DFT results

| Crystal | Case | Method | Remark | Activation barrier from the separately adsorbed reactants [eV] |
|---|---|---|---|---|
| reaction Mo(acac)* + O* → Mo(CH3C(O)CHC(CH2)O)* + OH* on Mo(321) | acac: acetylacetonate | RPBE//rev-vdW-DF2 | the barrier may be too low, as DFT didn't follow the whole path | 1.08 |
| reaction of adsorbed cyclo[CCCH<sub>2</sub>CH<sub>2</sub>CCHCHCH<sub>2</sub>] with adsorbed O to adsorbed cyclo[CCCH<sub>2</sub>CHCCHCHCH<sub>2</sub>] and OH on Rh(211) | - | r2SCAN+rVV10//rev-vdW-DF2 | the same calculation in rev-vdW-DF2 missed its lab check; the slab's lower magnetic state isn't used | 1.32 |
| reaction Ru(dmpd)* + H* → Ru* + Hdmpd* on Ru(10-11) | Hdmpd: 2,4-dimethyl-1,3-pentadiene, dmpd: 2,4-dimethylpentadienyl | rev-vdW-DF2 | this method missed its lab check; close to its periodic image, so may depend on the cell's size; the saddle is only one stage's, and another may be higher; DFT didn't follow the whole path; an earlier saddle may be higher | 1.42 |